Computed values

A strontium vacancy defect in SrAgAsO₄ (Cmcm) was studied in r2SCAN with HSE06 band edges (remark: further charges may be stable), where its transition level above valence band (0/-1) equals 0.78 eV, its transition level below conduction band (0/-1) equals 2.34 eV, its transition level above valence band (-1/-2) equals 1.03 eV and its transition level below conduction band (-1/-2) equals 2.10 eV.